Simulation summary

The (100) surface of SiC in C2/m (19.9 Å film) was studied in r2SCAN+D3(BJ), where its EA equals 3.5 eV. Experiment gives SiC (6H, P63mc) an electron affinity of 3.7 eV (300 K).

Within PBEsol, In substituting for Mg in MgSnAs2 in R3m (14.3% In) (remark: doubtful) is found to have a density of electronic states g(E) within roughly 0.4 eV on either side of the Fermi level of 0.133 states/eV per atom.

Within PBE, CN2Ta3 in R32 is found to have a density of electronic states g(E) within roughly 0.4 eV on either side of the Fermi level of 0.422 states/eV per atom.

The (0001) surface of CaMg2Sb2 in P-3m1 (22.4 Å film) was studied in PBE, where its E_vac − E_VBM equals 3.6 eV.

Within PBEsol, niobium carbide in P63/mmc is found to have a density of electronic states g(E) within roughly 0.2 eV on either side of the Fermi level of 0.471 states/eV per atom and an average electron speed at the Fermi level of 5.036 10⁵ m/s.

Within rev-vdW-DF2, Al2GaNb3N8 in Pm (remark: doubtful) is found to have a hole effective mass m_h* harmonically averaged over directions of 1.672 m_0.

Within PBE, the (110) surface of TiCu2Al in P4mm (8.3 Å film) is found to have a specific surface energy of 1.5 J/m^2.

The (100) surface of CeMn2Ge2 in I4/mmm (3.9 Å film) was studied in PBEsol (remark: doubtful), where its mean NN distance equals 2.496 Å, its vertical distance between the film's topmost and bottommost nuclei equals 2.620 Å and its shortest interatomic distance equals 2.389 Å.